Calculated properties

[HISS] tetragonal AgLaOSe (space group P4/nmm, #129): calculated band gap = 2.6 eV